Simulation summary

* InGa3AsSb3 (space group Pmm2), neutral In vacancy, 32 atoms per supercell, pure elements as reference: HSE06 formation energy 2.7 eV
* Hf2MnIn (space group P4/mmm), (110) surface, 6.6 Å film: LDA work function Φ 4.2 eV
* Ga6N3P2As (space group Pm), neutral N vacancy (site 1 of 3), calculated in a cell of 24 atoms: HSE12s N(E) within ~0.4 eV of E_F 0.087 states/eV per atom
* CaFe2SiP (space group I4mm), neutral Si vacancy, calculated in a cell of 25 atoms: HSE06 near-E_F spin polarization 3.88 %, largest single-site spin moment (m_max) 2.908 μ_B
* Ba2Sr4Bi3O2 (space group I4/mmm), (100) surface plane, film 7.6 angstroms in thickness: HSEsol (remark: doubtful: it includes the strain energy of another functional's geometry) specific surface energy 0.7 J m⁻²
* La2Cu3ZnAl4 (space group P-4m2), neutral Zn-on-Cu antisite defect (4-fold site), 30 atoms per supercell, pure elements as reference: WC (remark: doubtful: it includes the strain energy of another functional's geometry) formation energy -0.3 eV
* Ba3Mg4La (space group P4/mmm), (110) surface plane, film 11.7 angstroms in thickness: r2SCAN+D3(BJ)-ATM work function Φ 2.5 eV
* Y3CBi (space group P4/mbm): r2SCAN V/N 24 Å³/atom